At the PET-OMat-S (machine-learned potential) level, neutral interstitial zinc in tetragonal ordered Cd₀.₇₅Zn₀.₂₅S (space group P-42m) ((001) biaxial strain ε = -0.5%, 32-atom cell, relative to the pure elements) shows a formation energy of 2.1 eV.
At the DFT (PBE) level, a neutral vacant iron site in rhombohedral BiFeO₃ (space group R3c) (30-atom simulation cell, with respect to the elemental phases) shows a formation energy of 3.0 eV.
At the DFT (PBE) level, a neutral vacant titanium site in orthorhombic ordered Zr₀.₅Ti₀.₅N (space group Pmmn) (32-atom simulation cell, with respect to the elemental phases) shows a formation energy of 3.2 eV.
According to PET-MAD-S 1.6 (machine-learned potential), a neutral vacant tungsten site in a sheet of WMo₂S₆ (36-atom simulation cell, with respect to the elemental phases) has a formation energy of 6.0 eV.